First-principles data

HSE06+D3(BJ) gives rhombohedral magnesium bismuth telluride MgBi2Te4 (space group R-3m) a bulk modulus of 45 GPa.
HSEsol gives monoclinic Na2Li2Ca4SbAsP2 (space group Pm) a bulk modulus of 38 GPa.
PET-OMAD-S (machine-learned potential) predicts that La4S2TeSeH4 (space group C2/m) has a bulk modulus of 67 GPa.
HSE predicts that K2Na3H5 (space group C2/m) has a bulk modulus of 18 GPa.
PET-OMAD-S (machine-learned potential) predicts that cubic Ti-Rh-Bi compound TiRhBi (space group F-43m) has a bulk modulus of 133 GPa.
r²SCAN predicts that Ti2TaPb (space group P4/mmm) has a bulk modulus of 131 GPa.
SevenNet-l3i5 (machine-learned potential) gives orthorhombic Ir-Zn-Al-Ga compound Ir6Zn3AlGa2 (space group Immm) a bulk modulus of 204 GPa.
GGA-PBEsol gives rhombohedral Sc-Rh-Zn compound Sc2RhZn3 (space group R-3m) a bulk modulus of 118 GPa.
GGA-PBEsol gives tetragonal Ag2HgGeS4 (space group I-4) a bulk modulus of 65 GPa.
MACE-MPA-0 (machine-learned potential) predicts that HfTiOS (space group R3m) has a bulk modulus of 161 GPa.
GGA-PBEsol gives rhombohedral AlGa3Sb3P (space group R3m) a bulk modulus of 58 GPa.
GGA-PBEsol predicts that Mo6IrPt (space group Pm-3) has a bulk modulus of 299 GPa.
GGA-PBEsol predicts that SrCaIn2Sn8 (space group C2/m) has a bulk modulus of 43 GPa.
GGA-PBEsol gives RbNaZnO2 (space group C2/c) a bulk modulus of 57 GPa.
PET-OMat-S (machine-learned potential) gives rhombohedral Sn5SSe2Te2 (space group R-3m) a bulk modulus of 45 GPa.
PET-MAD-S 1.6 (machine-learned potential) gives cubic lithium tantalum sulfide Li3TaS4 (space group P-43m) a bulk modulus of 12 GPa.
MACE-MPA-0 (machine-learned potential) predicts that hexagonal Ca-Y-Pd-Mg compound CaYPd4Mg2 (space group P-6m2) has a bulk modulus of 60 GPa.
MACE-MPA-0 (machine-learned potential) predicts that tetragonal Sr-Mg-Zn-Ga compound SrMgZnGa2 (space group I-4m2) has a bulk modulus of 42 GPa.
PET-OMAD-S (machine-learned potential) gives tetragonal Zr2Si2SeS (space group P4mm) a bulk modulus of 118 GPa.
DFT-LDA predicts that CsAgTe (space group P-6m2) has a bulk modulus of 34 GPa.
GGA-PBEsol gives orthorhombic W-Mo compound WMo (space group Cmme) a bulk modulus of 302 GPa.
PET-OMAD-S (machine-learned potential) gives trigonal magnesium lead selenide MgPbSe2 (space group P-3m1) a bulk modulus of 54 GPa.
PET-OMAD-S (machine-learned potential) predicts that cubic nickel sulphide (space group Fm-3m) has a bulk modulus of 157 GPa. As measured, NiS (NiAs type, P63/mmc) has a bulk modulus of 156 GPa (isothermal, powder XRD).
rVV10 gives rhombohedral Sr2SCl2 (space group R-3m) a bulk modulus of 24 GPa.
GGA-PBEsol gives cubic Mg-Ti-Ir compound MgTi2Ir (space group Fm-3m) a bulk modulus of 157 GPa.
PET-OMat-S (machine-learned potential) predicts that Pd2AgGa2 (space group P-3m1) has a bulk modulus of 103 GPa.
GGA-PBEsol predicts that CaCu2Au3 (space group P6/mmm) has a bulk modulus of 117 GPa.
PET-OMAD-S (machine-learned potential) gives monoclinic Mg2Ge4Te2SSe3 (space group Cm) a bulk modulus of 37 GPa.
GGA-PBEsol gives ScTiCu4In2 (space group P4/mmm) a bulk modulus of 123 GPa.
GGA-PBEsol predicts that hexagonal Ti4GaSiN2 (space group P-6m2) has a bulk modulus of 182 GPa.
PET-OMAD-S (machine-learned potential) gives triclinic tantalum diarsenide (space group P-1) a bulk modulus of 135 GPa.
HISS gives tetragonal Cu-Co-Al compound CuCo2Al3 (space group P4/mmm) a bulk modulus of 171 GPa.